At the PET-OMat-S+D3(BJ) (machine-learned potential) level, Zn2SeS in P-4m2 shows an energy of mixing ΔE_mix (reference states: ZnS and ZnSe, both in space group F-43m) of 9.429 meV/atom.
At the LDA level, Zn4SeS3 in #215 shows an energy of mixing ΔE_mix (reference states: ZnS and ZnSe, both in space group F-43m) of 8.163 meV/atom.